First-principles data

formula, symmetry, system, method, remark, result
HfO₄Zr, "Cmmm, #65", W on the Hf site, r²SCAN, the spin is unsure, no. of unpaired electrons for defect charge -3 1
MgO₂Zn, "Pmc2₁, #26", "Ag on the Mg site, ordered alloy", r²SCAN, the spin is unsure, "no. of unpaired electrons for defect charge +1 2; no. of unpaired electrons for defect charge 0 1; no. of unpaired electrons for defect charge -1 0.0; Ag site-projected magnetic moment inside the PAW augmentation sphere, defect charge +1 0.53 μ_B; Ag site-projected magnetic moment inside the PAW augmentation sphere, defect charge 0 0.36 μ_B"